rev-vdW-DF2 run on Hf2VS6 (space group R-3), at 2 GPa finished: computed bandgap energy = 0.0 eV
HSE06 run on LaPd (space group P6_3/mmc) finished: computed bandgap energy = 0.0 eV
HSE06 run on V3Se2Te4 (space group P-6m2) finished: computed bandgap energy = 0.0 eV
PBEsol run on Mg2ZnSb2 (space group Ibam) finished: computed bandgap energy = 0.0 eV